| Compound | Symmetry | System | Method | Remark | Result |
|---|---|---|---|---|---|
| amorphous SiO2 with 4.1 OH per nm² | - | reaction O-H* + HfCp(OMe)3 → O-Hf(C5H5)(OMe)2* + MeOH (HfCp(OMe)3 = (cyclopentadienyl)trimethoxohafnium) at a full inhibitor layer of bis(dimethylamino)dimethylsilane (bound by SiMe2(NMe2)2 + H* → SiC4H12N* + C2H7N; 2.1 per nm²), less one molecule per cell,, 1.45 nm² cell, gas at 10 Pa | transition-state theory on ωB97M-V//r2SCAN+rVV10 | not checked against measurements; one patch of a glass that a learned potential made; the reference layer relaxed to a lower form; the slab has a lower form; with estimated vibrations | log10 of the site-normalised net rate (s⁻¹) at 150 °C, parallel reactions not considered 3.2; log10 of the site-normalised net rate (s⁻¹) at 250 °C, parallel reactions not considered 1.6; log10 of the site-normalised net rate (s⁻¹) at 350 °C, parallel reactions not considered 0.5 |
| 4H-carborundum | - | P_C–N_C pair, 4H polytype, charge +1, spin 1/2, on the hexagonal site of C and the hexagonal site of C, about C1 symmetry, nucleus: P with 4 Si at 2.15 to 2.20 Å, part of the defect, 2.2 Å from the atom with the most spin | DFT-HSE06 | sensitive to the k-mesh; the isotropic part lacks core polarization | isotropic ³¹P hyperfine coupling constant 112 MHz; axial hyperfine parameter b of phosphorus-31 (with A∥ = a + 2b) 3.34 MHz |
| intermetallic LiRuIn2 | No. 225 | - | TASK | not checked against measurements | resistivity–mean free path product, constant-λ approximation 9.86 ×10⁻¹⁶ Ω m² |
| amorphous In-Ga-Zn-O (In:Ga:Zn = 1:1:4) | - | In atom (bonded to 6 O at 2.06 to 2.27 Å), quenched structure 3, no defects | r2SCAN with semicore states | such values missed their lab check, which had only other elements; a learned potential made the glass | nuclear quadrupole interaction constant C_Q(¹¹⁵In) 232 MHz |
| indium gallium oxide (amorphous, 1 In per 2 Ga) | - | O atom (bonded to 1 In and 2 Ga; to 2 In and 1 Ga without the defect; 2.50 Å from the defect) at an O vacancy holding two H (charge 0; as two H on metals; the missing O was bonded to 1 In and 2 Ga; nearest metals Ga at 1.9 Å, In at 2.4 Å, In at 3.1 Å, Ga at 3.3 Å and Ga at 3.4 Å) | HSE06 on r2SCAN geometries | such values missed their lab check; a learned potential made the glass; includes a lasting rearrangement of the glass | C_Q (e²qQ/h) of ¹⁷O 3.90 MHz |
| gas-phase negative ion formation via e⁻ + CH3Br → CH3⁻ + Br | - | - | ωB97M-V//ωB97X-D3(BJ) | not checked against measurements | thermochemical threshold E_th(0 K) 2.85 eV |
| transition state of the gas-phase oxidative addition MoCp2 + SiH4 → MoH(SiH3)Cp2 | - | via the spin-singlet route | ωB97X-D3(BJ) | spin-contaminated | unsigned imaginary frequency ν_i 196 1/cm; Hirshfeld partial charge summed over the first reactant's atoms 0.03 e; magnitude of the net spin population on the first reactant's atoms 0.04 |
| germanium-doped ZrO2, antipolar orthorhombic phase (Pbca), dopant concentration 6.25% of cation sites | - | polar-phase (001) in-plane lattice, ε_∥ = -1%, this phase in its lowest-energy epitaxial orientation, single quasirandom Zr30Ge2O64 supercell | DFT-r2SCAN | not checked against measurements | min(a_pc, b_pc, c_pc) 5.003 Å; intermediate pseudocubic lattice constant 5.085 Å; max(a_pc, b_pc, c_pc) 5.265 Å |
| N dangling bond (backed by three Ga) with O in place of the N near the interface of SiO2 on the polar faces of GaN | - | depth 1.1 Å in the GaN, N-polar (000-1) face against SiO2, interface 2 | HISS | one site in one model; shallow levels aren't counted | stable charge from the valence band maximum to the conduction band minimum of GaN 0.00 e |
| gas-phase ReO3Br fragmenting into ReO2Br and atomic oxygen | - | - | PBE0-D3(BJ)//ωB97X-D3(BJ) | not checked against measurements | 0 K bond dissociation energy 5.96 eV |
| cobalt–tellurium neutral-atom pair in isolation | - | energies in the center-of-mass system, collision at zero impact parameter, lowest state found | scalar-relativistic Hartree-Fock | not checked against measurements | minimum interatomic separation R_min in a collision at 1000 eV 0.623 Å; minimum interatomic separation R_min in a collision at 3000 eV 0.4485 Å |
| AlN(10-10), with one NH2 on each top Al and one H on each top N | - | band of the symmetric N-H stretch of weakly hydrogen-bonded NH2 bonded to Al (6 modes per cell), 0.9 nm² cell | DFT-PBEsol | not checked against measurements; rough, from few k-points | IR intensity per cell summed over both in-plane directions 1200 km/mol |
| amorphous In-Ga-Zn-O (In:Ga:Zn = 1:3:6) | - | Zn atom (bonded to 4 O; 3.75 Å from the defect) at an O vacancy holding one H (charge +1; as H on metal; the missing O was bonded to 2 Ga and 2 Zn; nearest metals Ga at 1.9 Å, Zn at 2.1 Å, Zn at 2.5 Å, Ga at 3.0 Å and Zn at 3.1 Å) | DFT-r2SCAN | not checked against measurements; a learned potential made the glass; without the cell's charged background, about 0.2 eV higher per unit of positive charge; with the core hole its sign may differ | Zn 1s binding energy shift without final-state effects, relative to the Zn average in the defect-free film -0.17 eV; defect-induced initial-state shift in the Zn 1s binding energy of the same atom -0.09 eV |
| gaseous Hf(CH2SiMe3)Cl2 | - | name: dichloro(trimethylsilylmethyl)hafnium | ωB97M-V//ωB97X-D3(BJ) | not checked against measurements | adiabatic ionization potential with rearrangement of the cation 5.72 eV |
| CH3CHCH2 on Al/Sc-terminated Al3Sc(111) | - | - | detailed balance with unit sticking on optB88-vdW//rev-vdW-DF2 | the same calculation in rev-vdW-DF2 missed its lab check on binding energies | log10(k_des/s⁻¹) at 200 °C 8.9; log10(k_des/s⁻¹) at 300 °C 10.4; log10(k_des/s⁻¹) at 400 °C 11.4 |
| the gas-phase dissociative ionization e⁻ + In(NH3) → In⁺ + NH3 + 2 e⁻ | - | - | ωB97M-V//ωB97X-D3(BJ) | not checked against measurements | thermochemical threshold E_th(0 K) 6.00 eV |